Calculated properties

PBE predicts that GaAlAsSb [R3m] (-0.8% (0001) biaxial strain) (remark: without LO-TO splitting) has an ω_max(Γ) of 317 cm^-1.